Simulation summary

According to PET-OMAD-S+D3(BJ) (machine-learned potential), BaMgPH (space group No. 186) (-2% (0001) biaxial strain) has a lowest zone-center optical phonon frequency (negative if imaginary) of 72.43 1/cm.
According to DFT-HSE06, MgZn<sub>4</sub>SSe<sub>4</sub> (space group No. 119) (uniaxial strain ∥ [001]: -2%) has a lowest zone-center optical phonon frequency (negative if imaginary) of 50.69 1/cm.
According to DFT-PBEsol, Ti<sub>4</sub>Ta<sub>4</sub>CrMo (space group No. 2) (-1.2% (001) biaxial strain) has a lowest zone-center optical phonon frequency (negative if imaginary) of 91.40 1/cm.
According to DFT-HSE06, AgAlSnS4 (space group I-4) has a lowest zone-center optical phonon frequency (negative if imaginary) of 58.59 1/cm.
According to DFT-PBEsol, InGa<sub>3</sub>As<sub>3</sub>Sb (space group No. 156) has a lowest zone-center optical phonon frequency (negative if imaginary) of 37.53 1/cm.
According to DFT-r2SCAN, RbNa<sub>2</sub>AgO<sub>2</sub> (space group No. 58) (in the RbNa<sub>2</sub>AuO<sub>2</sub> lattice) has a lowest zone-center optical phonon frequency (negative if imaginary) of 41.98 1/cm.
At the HSEsol level, Ba<sub>2</sub>TiCuN (space group No. 123) shows a lowest zone-center optical phonon frequency (negative if imaginary) of -115.9 1/cm.
At the PET-MAD-S 1.6 (machine-learned potential) level, ScInGaN<sub>3</sub> (space group No. 156) shows a lowest zone-center optical phonon frequency (negative if imaginary) of 104.8 1/cm, an average κ<sub>L</sub> at 300 K of 5.510 W m⁻¹ K⁻¹, a lattice thermal conductivity perpendicular to the c axis at 300 K of 5.589 W m⁻¹ K⁻¹, a c-axis κ<sub>lat</sub> at 300 K of 5.354 W m⁻¹ K⁻¹ and an average lattice thermal conductivity of the isotopically pure crystal at 300 K of 5.520 W m⁻¹ K⁻¹.
According to PET-OMat-S (machine-learned potential), InGa<sub>2</sub>Al<sub>2</sub>As<sub>5</sub> (space group No. 160) has a lowest zone-center optical phonon frequency (negative if imaginary) of 37.09 1/cm, an average κ<sub>L</sub> at 300 K of 16.36 W m⁻¹ K⁻¹, a lattice thermal conductivity perpendicular to the c axis at 300 K of 19.81 W m⁻¹ K⁻¹ and an average lattice thermal conductivity of the isotopically pure crystal at 300 K of 16.48 W m⁻¹ K⁻¹.
At the DFT-HSE06 level, Sc<sub>2</sub>TiN (space group No. 71) (in the Sc<sub>2</sub>ZrN lattice) shows a lowest zone-center optical phonon frequency (negative if imaginary) of 139.8 1/cm.
According to EAM (force field), Ta<sub>2</sub>Co (space group No. 140) has a lowest zone-center optical phonon frequency (negative if imaginary) of 68.14 1/cm.
At the DFT-r2SCAN level, ordered Ga<sub>0.75</sub>Al<sub>0.25</sub>As (space group No. 160) (in the Ga<sub>3</sub>AlP<sub>4</sub> lattice) shows a lowest zone-center optical phonon frequency (negative if imaginary) of 48.42 1/cm.
According to DFT-PBEsol, dicobalt boride (space group No. 140) (at 8 gigapascals) has a lowest zone-center optical phonon frequency (negative if imaginary) of 173.0 1/cm.
At the PET-OMat-S (machine-learned potential) level, B2 cobalt aluminide (space group No. 221) (sheared by +3% between the [001] and [110] axes) shows a lowest zone-center optical phonon frequency (negative if imaginary) of 304.9 1/cm.
At the PET-OMAD-S (machine-learned potential) level, SrCaRh<sub>4</sub>Sn<sub>4</sub> (space group No. 65) (uniaxial strain ∥ [001]: -1.5%) shows a lowest zone-center optical phonon frequency (negative if imaginary) of 39.85 1/cm.
At the DFT-PBEsol level, Ti2TaRh3 (space group P4/mmm) shows a lowest zone-center optical phonon frequency (negative if imaginary) of 73.62 1/cm.
According to DFT-HSE06, PdSbAs (space group Pmn21) has a lowest zone-center optical phonon frequency (negative if imaginary) of 83.42 1/cm.
At the DFT-r2SCAN level, LuCo<sub>4</sub>Au (space group No. 216) shows a lowest zone-center optical phonon frequency (negative if imaginary) of 90.71 1/cm.
According to DFT-r2SCAN, Pb<sub>3</sub>Sn<sub>2</sub>SeTe<sub>4</sub> (space group No. 166) (+1.6% (11-20) biaxial strain) has a lowest zone-center optical phonon frequency (negative if imaginary) of -44.99 1/cm.
According to SevenNet-0 (machine-learned potential), Ga2Al4P5As (space group P3m1) has a lowest zone-center optical phonon frequency (negative if imaginary) of 44.43 1/cm.
According to DFT-r2SCAN, strontium zinc oxide (space group No. 152) has a lowest zone-center optical phonon frequency (negative if imaginary) of 47.00 1/cm.
According to SevenNet-0 (machine-learned potential), gallium orthoarsenate (space group No. 82) has a lowest zone-center optical phonon frequency (negative if imaginary) of 131.4 1/cm.
According to GAM, niobium metal (space group No. 70) (at 9 gigapascals) has a lowest zone-center optical phonon frequency (negative if imaginary) of 41.40 1/cm.
According to DFT-PBEsol, In<sub>4</sub>GaP<sub>4</sub>Sb (space group No. 44) (at 4.5 gigapascals) has a lowest zone-center optical phonon frequency (negative if imaginary) of 22.31 1/cm.
At the DFT-HSE06 level, NaBrF<sub>2</sub> (space group No. 194) (at 8 gigapascals) shows a lowest zone-center optical phonon frequency (negative if imaginary) of -67.32 1/cm.
According to DFT-r2SCAN, vacancy-ordered double perovskite cesium zirconium bromide has a lowest zone-center optical phonon frequency (negative if imaginary) of 30.12 1/cm, a mean clamped-ion dielectric constant of 3.220, a mean long-wavelength refractive index of 1.794 and a birefringence Δn (n<sub>e</sub> − n<sub>o</sub>) of 0.000.
According to DFT (LDA), NbNiSn (space group No. 216) has a lowest zone-center optical phonon frequency (negative if imaginary) of 199.4 1/cm.
According to HSE03, Y<sub>4</sub>RuCo (space group No. 97) (in the Sc<sub>4</sub>RuCo lattice) has a lowest zone-center optical phonon frequency (negative if imaginary) of 93.38 1/cm.
According to PET-OMat-S (machine-learned potential), Pb2GeSi5 (space group P3m1) (remark: metallic, and in good metals electrons carry most of the heat; the lattice part leaves out scattering by electrons, so may be too high) has a lowest zone-center optical phonon frequency (negative if imaginary) of 29.30 1/cm, an average κ<sub>L</sub> at 300 K of 11.81 W m⁻¹ K⁻¹, a lattice thermal conductivity perpendicular to the c axis at 300 K of 14.81 W m⁻¹ K⁻¹, a c-axis κ<sub>lat</sub> at 300 K of 5.812 W m⁻¹ K⁻¹ and an average lattice thermal conductivity of the isotopically pure crystal at 300 K of 12.42 W m⁻¹ K⁻¹.
At the DFT-PBEsol level, Si<sub>2</sub>Ge<sub>3</sub>C (space group No. 44) shows a lowest zone-center optical phonon frequency (negative if imaginary) of 88.72 1/cm.
At the HISS level, CdY2Ag (space group P4/mmm) (-2.4% biaxial strain in the (001) plane) shows a lowest zone-center optical phonon frequency (negative if imaginary) of 78.82 1/cm.
At the DFT-r2SCAN level, Mg<sub>3</sub>Te<sub>2</sub>S (space group No. 9) (+1.5% (001) biaxial strain) shows a lowest zone-center optical phonon frequency (negative if imaginary) of 49.27 1/cm, a mean clamped-ion dielectric constant of 4.695 and a mean long-wavelength refractive index of 2.167.